Simulation summary

We ran LAK on r2SCAN geometries on an O vacancy holding one H (charge 0; as H on metal; the missing O was bonded to 2 In and 1 Ga; nearest metals Ga at 1.7 Å, In at 1.9 Å, Ga at 3.3 Å, In at 3.4 Å and Zn at 3.7 Å) in low-density amorphous InGaZnO4 (4.75 g/cm³) (remark: not checked against measurements; a learned potential made the glass; this form is never the stable one in HSE06) and found that its square root of the second central moment of the full EPR spectrum due to In, Ga and H hyperfine interactions is 676.0 mT, its rms width of the whole ESR spectrum from In, Ga and H hyperfine coupling with the dominant nucleus omitted is 24.3 mT and its spin participation number divided by the number of atoms in the cell (N ≈ 170) is 0.022.